## Al2Ga2N2PAs (Pm, No. 6), 1/1 superlattice
DFT (PBEsol) results
average volume per atom: 15.7 A^3/atom

## ZnHfO3 (R-3c, No. 167)
DFT (PBE) results
average volume per atom: 11.9 A^3/atom

## Zn2SeTe (Pmn21)
SevenNet-l3i5 (machine-learned potential) results
average volume per atom: 26.6 A^3/atom

## SiSe2 (I-42d, No. 122)
DFT (PBEsol) results
formation energy: -0.41 eV per atom
experimental value: SiSe2 (phase not stated): formation enthalpy -177.6 kJ/mol (single crystal, 298.15 K, fluorine combustion calorimetry)

## HfGeSi (F222, No. 22)
DFT (PBE) results
average volume per atom: 17.0 A^3/atom

## Sc2V2AlGaAs2 (P21), 2 + 2 superlattice
PET-OMAD-S (machine-learned potential) results
bulk modulus B0: 113 GPa

## K2TeCl6 (Fm-3m, No. 225)
r2SCAN meta-GGA results
formation energy: -1.43 eV per atom

## GdGeSn (I-4m2, No. 119)
DFT (PBE) results
average volume per atom: 26.0 A^3/atom

## ZrWSn2Se8 (C2/m, No. 12)
DFT (PBEsol) results
remark: doubtful: it includes the strain energy of another functional's geometry
formation energy: -0.52 eV per atom

## ordered Zn0.5Cd0.5CO3 (R32, No. 155), 2/2 superlattice
rVV10 results
harmonic mean of the directional hole effective masses: 2.098 m0

## HfScN2 (P4/mmm, No. 123), 1/1 superlattice
DFT (PBEsol) results
density of states within about 0.4 eV of the Fermi energy: 0.217 states/eV per atom

## MoTe2, sheet
DFT-LDA results
ionization potential: 5.09 eV